With DFT (LDA), we obtain for a (001) slab of yttrium nitride (#225) (film thickness 14.5 Å) an electron affinity (EA) of 3.46 eV.

Calculations on a (100) slab of GeSc₂S₄ (#119) (film thickness 7.8 Å) with DFT (LDA) yield an electron affinity (EA) of 4.30 eV.

With PBE0@PBE, we obtain for a (110) slab of B3 aluminum phosphide (film thickness 7.8 Å) an electron affinity (EA) of 3.80 eV.

With DFT (PBEsol), we obtain for a (100) slab of lithium thiophosphate (#121) (film thickness 5.5 Å) an electron affinity (EA) of 3.02 eV.

Calculations on a (112̄0) slab of SnSi₂ (#156) (hydrogen-terminated film, 4.1 Å thick) with PW91 yield an electron affinity (EA) of 3.10 eV.

With MS2, we obtain for an atomically thin sheet of GeSb₂Se₂Te₂ (#160) (2L) (remark: doubtful) an electron affinity (EA) of 5.06 eV.

With DFT (PBE), we obtain for the (010) surface of GaAl4As5 (Cm) (4.0 Å film) an electron affinity (EA) of 3.66 eV.

With HSE06@PBE, we obtain for an atomically thin sheet of In₆Te₃Se₂S (remark: doubtful) an electron affinity (EA) of 3.97 eV.

With WC, we obtain for a (112̄0) slab of Ba₂ScTaS₆ (#148) (film thickness 10.6 Å) an electron affinity (EA) of 4.93 eV.

With DFT (r2SCAN), we obtain for a (112̄0) slab of ordered Ga₀.₅Al₀.₅P (#156) (film thickness 7.7 Å) an electron affinity (EA) of 3.81 eV.

With HSE06@PBE, we obtain for a (001) slab of zirconium germanate (#88) (film thickness 5.3 Å) an electron affinity (EA) of 3.41 eV.

Calculations on a (010) slab of sodium sulfate-V (film thickness 9.5 Å) with WC yield an electron affinity (EA) of 1.33 eV.

With DFT (PBEsol), we obtain for a (100) film of TaPO5 (about 10 Å thick (on the ordered crystal's own axes), with S for the outermost O) an electron affinity (EA) of 4.80 eV.

Calculations on a (100) slab of LaSi₂TaO₈ (#119) (film thickness 6.9 Å) with DFT (PBEsol) yield an electron affinity (EA) of 4.07 eV.

Calculations on a (110) slab of YScN₂ (#123) (film thickness 4.7 Å) with DFT (PBEsol) yield an electron affinity (EA) of 2.56 eV.

With RPBE, we obtain for a thin (101̄0)-oriented layer of cadmium selenide (thickness ≈ 15 Å) an electron affinity (EA) of 4.38 eV.

Calculations on an atomically thin sheet of ordered SnS₀.₅Se₁.₅ (#6) (2L) with DFT (LDA) (remark: doubtful) yield an electron affinity (EA) of 5.60 eV.

Calculations on a (101̄1) slab of Li₂SnN₂ (#164) (film thickness 7.6 Å) with DFT (PBE) yield an electron affinity (EA) of 2.66 eV.

With DFT (r2SCAN), we obtain for a (010) slab of ordered Si₀.₅Ge₀.₅ (#38) (hydrogen-terminated film, 13.9 Å thick) an electron affinity (EA) of 3.48 eV.

Calculations on a sheet of MoTe4Br (P-1) (2 layers) with HSE06@PBE yield an electron affinity (EA) of 3.75 eV.

Calculations on a (001) slab of alpha-magnesium hydride (film thickness 6.0 Å) with PBE+D3 yield an electron affinity (EA) of 1.90 eV.

Calculations on As substituting for S in a sheet of Cu2WS4 (6.25% As) with DFT (PBEsol) (remark: doubtful) yield an electron affinity (EA) of 5.32 eV.

Calculations on a sheet of Ga2TeSe (R3m) (3 layers) with revPBE+D3(BJ) (remark: doubtful) yield an electron affinity (EA) of 3.69 eV.

With HSE03, we obtain for a (100) slab of O'3-sodium nickel oxide (#12) (film thickness 5.0 Å) (remark: doubtful: this k-mesh is coarse for a metal) an electron affinity (EA) of 5.86 eV.

Calculations on an atomically thin sheet of ZnI₂O₆ (#143) (1-layer slab) with PBE+D3 (remark: doubtful) yield an electron affinity (EA) of 1.77 eV.

With DFT (PBE), we obtain for the (001) surface of tetragonal scheelite BiVO4 (I41/a) (8.8 Å film) an electron affinity (EA) of 5.31 eV.

Calculations on a (112̄0) slab of CuPt-type In₀.₅Al₀.₅P (film thickness 4.0 Å) with PBE0@PBE yield an electron affinity (EA) of 3.10 eV.

With DFT (PBE), we obtain for a neutral Se-on-S antisite (site 2 of 4) in a sheet of Hf3S4Se2 (27-atom cell) an electron affinity (EA) of 5.01 eV.

Calculations on a (112̄0) slab of KCaCO₃F (#187) (film thickness 10.3 Å) with DFT (PBE) yield an electron affinity (EA) of 1.71 eV.

With DFT (LDA), we obtain for an atomically thin sheet of α-titanium nitride bromide (#59) (1-layer slab) an electron affinity (EA) of 5.90 eV.

With DFT (PBE), we obtain for a (001) slab of c-silicon (hydrogen-terminated film, 5.5 Å thick) an electron affinity (EA) of 3.38 eV.

With DFT (PBEsol), we obtain for a (010) slab of In₂AlAs₃ (#44) (film thickness 18.9 Å) an electron affinity (EA) of 4.23 eV.